Computed values

With WC, we obtain for ordered Sn0.1Ge0.1Si0.8 (Cm) (remark: doubtful: the gap is so narrow that the bands may be inverted) a m_e* of 0.25 m0.
Calculations on Br1 N3 Sr1 (P2_1/m) with r2SCAN yield a m_e* of 1.09 m0.
Calculations on LiTiIrSn (F-43m) with r2SCAN yield a m_e* of 0.88 m0.
Calculations on ordered Al0.5Ga1.5Se3 (P1) with PBEsol yield a m_e* of 0.15 m0.
Calculations on Ba2 H4 Pt1 (I4/mmm) with LAK yield a m_e* of 0.57 m0.
With AM05+U, we obtain for CaZnTeO5 (C2/c) a m_e* of 0.37 m0.
With r2SCAN-L, we obtain for Ca2 Pb1 Se4 Sr1 (P2/m) a m_e* of 0.34 m0.
With HSE06, we obtain for InBiTe2 (R3m) (remark: doubtful) a m_e* of 0.22 m0.
With r2SCAN, we obtain for As1 Cr1 F6 (R-3) a m_e* of 1.03 m0.
Calculations on ordered Ba0.2Sr0.6Ca0.2Te (Cm) with PBEsol (remark: doubtful) yield a m_e* of 0.34 m0.
With PBEsol, we obtain for Na3 S1 Se3 Ta1 (R3m) a m_e* of 2.13 m0.
Calculations on ordered SiTe1.5S0.5 (Cm) with rVV10 yield a m_e* of 0.46 m0.
Calculations on Ac1 La2 Na3 Te6 (C2/m) with r2SCAN (remark: doubtful) yield a m_e* of 0.50 m0.
Calculations on As1 Bi3 Mg2 (C2) with LDA yield a m_e* of 0.06 m0.
With r2SCAN+D3(BJ), we obtain for ordered CaAl0.5Ga0.5NbO5 (C2) a m_e* of 1.06 m0.
With PBEsol, we obtain for O8 Se3 Te1 (C2) a m_e* of 0.96 m0.